LaRe4P12 (Im-3)
functional: r2SCAN meta-GGA
mass density: 7.47 g/cc
decomposition energy (negative if stable): 171 meV atom⁻¹
cohesive energy: 4.82 eV per atom
DOS at the Fermi level: 0.40 per eV per atom